Calculated properties

compound & symmetry & case & functional & calculated Eg [eV] & measured \\
\hline
Co2PdNi2 & - & (10-11) film, about 9 Å thick (on the ordered crystal's own axes), with Cu for the outermost Pd & DFT (r2SCAN) & 0.00 & - \\
La2NSeF(110) surface & C2/m & 11.4 Å film & DFT (r2SCAN) & 2.33 & - \\
Ag3Pt & I4/mmm & - & DFT (LDA) & 0.00 & - \\
zinc blende ZnS & F-43m & - & hybrid DFT (HSE06) & 3.47 & band gap = 3.68 eV (zincblende, 300 K) \\